Computed values

| Crystal | Space group | Case | expt. | Theory | Remark | Result |
|---|---|---|---|---|---|---|
| Al2GaPdIr2Zr3 | Amm2, No. 38 | - | - | MS-PBEl | - | reflectance at 589 nm 55.40 %; refractive index at 589 nm 3.968; extinction coefficient at 589 nm 3.303; refractive index at 193 nm 1.318; extinction coefficient at 193 nm 2.232 |
| Zn2BaAs2 | P-3m1, No. 164 | (0001) plane strained biaxially by +2%, remaining dimensions unchanged | - | PBEsol | - | reflectance at 589 nm 41.24 %; refractive index at 589 nm 3.774; extinction coefficient at 589 nm 1.703; refractive index at 193 nm 0.950; extinction coefficient at 193 nm 2.146 |
| PtOsCaSi2 | I-4m2, No. 119 | - | - | r²SCAN+rVV10 | - | reflectance at 589 nm 49.54 %; refractive index at 589 nm 3.183; extinction coefficient at 589 nm 2.781; refractive index at 193 nm 1.941; extinction coefficient at 193 nm 1.762 |
| Co3Pt2PdNi2 | Pmmm | - | - | MS1 | - | reflectance at 589 nm 65.09 %; refractive index at 589 nm 2.815; extinction coefficient at 589 nm 4.207; refractive index at 193 nm 1.229; extinction coefficient at 193 nm 1.756 |
| simple hexagonal elemental silicon | P6/mmm, No. 191 | starting from the Cmcm structure | Si (Fd-3m): refractive index 3.5 (typical value) | PBEsol | doubtful: differences from other cells or methods may come from unequal k-meshes, smearings or other settings | reflectance at 589 nm 71.05 %; refractive index at 589 nm 5.026; extinction coefficient at 589 nm 5.755 |
| GaCdTiMg | Pmmm, No. 47 | -0.5% isotropic strain within the (010) plane | - | LAK | - | reflectance at 589 nm 48.10 %; refractive index at 589 nm 3.298; extinction coefficient at 589 nm 2.635; refractive index at 193 nm 0.793; extinction coefficient at 193 nm 2.615 |
| Cu2PtPdO4 | P2/m, No. 10 | - | - | PBEsol | - | reflectance at 589 nm 64.81 %; refractive index at 589 nm 1.222; extinction coefficient at 589 nm 2.991; refractive index at 193 nm 1.008; extinction coefficient at 193 nm 1.211 |
| Hg5MgSeTe5 | P3m1, No. 156 | uniaxially strained by -1.5% along [1-100] | - | PBEsol | doubtful: the k-mesh, or the interpolation on it, may be too coarse | reflectance at 589 nm 37.69 %; refractive index at 589 nm 3.245; extinction coefficient at 589 nm 1.676 |
| SnHgAg2S2Se2 | Cm, No. 8 | - | - | PBEsol | - | reflectance at 589 nm 27.28 %; refractive index at 589 nm 2.764; refractive index at 193 nm 1.981; extinction coefficient at 193 nm 1.812 |
| Pb2SnZnS4 | P4/mmm | - | - | PBEsol | - | reflectance at 589 nm 52.39 %; refractive index at 589 nm 5.073; extinction coefficient at 589 nm 2.396; refractive index at 193 nm 1.123; extinction coefficient at 193 nm 1.765 |
| HgLi8 | I4/mmm, No. 139 | - | - | PBEsol | - | reflectance at 589 nm 86.32 %; refractive index at 589 nm 0.410; extinction coefficient at 589 nm 3.162; refractive index at 193 nm 0.614; extinction coefficient at 193 nm 0.886 |
| Ni7W | P-6m2, No. 187 | - | - | PBEsol | - | reflectance at 589 nm 64.76 %; refractive index at 589 nm 3.975; extinction coefficient at 589 nm 4.513; refractive index at 193 nm 1.272; extinction coefficient at 193 nm 1.776 |
| Ni8CuAu3 | P-6m2 | - | - | r2SCAN | - | reflectance at 589 nm 65.31 %; refractive index at 589 nm 2.302; extinction coefficient at 589 nm 3.955; refractive index at 193 nm 1.313; extinction coefficient at 193 nm 1.605 |
| B3 zinc monoxide | - | +3.38% shear deformation between [110] and [001] | unstrained ZnO (wurtzite, P63mc): refractive index 2 (300 K) | PBEsol | - | reflectance at 589 nm 14.47 %; refractive index at 589 nm 2.107; extinction coefficient at 589 nm 0.448; refractive index at 193 nm 2.057; extinction coefficient at 193 nm 0.611 |
| AlFe4Si3 | P4/mmm, No. 123 | -2.4% isotropic strain within the (100) plane | - | PBEsol | - | reflectance at 589 nm 52.67 %; refractive index at 589 nm 3.444; extinction coefficient at 589 nm 3.059; refractive index at 193 nm 3.094; extinction coefficient at 193 nm 1.823 |
| InZr2Ge | P4/mmm, No. 123 | - | - | r2SCAN | - | reflectance at 589 nm 62.03 %; refractive index at 589 nm 2.894; extinction coefficient at 589 nm 3.915; refractive index at 193 nm 1.415; extinction coefficient at 193 nm 2.702 |